Computed values

When the reaction O-H* + HfCl4 → O-HfCl3* + HCl at a full inhibitor layer of p-toluidine (bound by toluidine + OH* → C7H8N* + H2O; 4.2 per nm²) on amorphous HfO2 film surface with an areal OH density of 6.7/nm² (surface cell area 1.19 nm²) is calculated with r2SCAN+rVV10 (remark: an unconfirmed saddle; one patch of a glass that a learned potential made; other bonds change too), the r‡(H–Cl) for the reacting atoms is 1.43 Å, the r‡(Hf–O) for the reacting atoms is 2.19 Å, the r‡(O–H) for the reacting atoms is 1.40 Å and the r‡(Hf–Cl) for the reacting atoms is 2.79 Å.